When a Mg-for-Mo substitution in rhombohedral molybdenum disulfide is calculated with r2SCAN+rVV10, the nearest-neighbour distance dNN of Mg (neighbour: S), charge 0 is 2.50 Å, the Δr(Mg) from the lattice site, q = 0 is 0.02 Å, the nearest-neighbour distance dNN of Mg (neighbour: S), charge -1 is 2.49 Å, the Δr(Mg) from the lattice site, q = -1 is 0.02 Å, the nearest-neighbour distance dNN of Mg (neighbour: S), charge -2 is 2.49 Å and the Δr(Mg) from the lattice site, q = -2 is 0.01 Å.